an α-In2Se3-type monolayer of Ga2Se3 (at -1% biaxial strain, uniform polarization reversal at fixed lattice, starting with the fourfold metal below and sixfold above, s is the path length over all atoms) was studied in r2SCAN+rVV10 (remark: not checked against measurements), where its height of the middle anion above the metals' mean at s = 0.32 Å equals 0.35 Å, its height of the middle anion above the metals' mean at s = 0.66 Å equals 0.31 Å, its height of the middle anion above the metals' mean at s = 0.99 Å equals 0.26 Å, its height of the middle anion above the metals' mean at s = 1.25 Å equals 0.21 Å, its height of the middle anion above the metals' mean at s = 1.63 Å equals 0.12 Å and its height of the middle anion above the metals' mean at s = 1.95 Å equals 0.05 Å.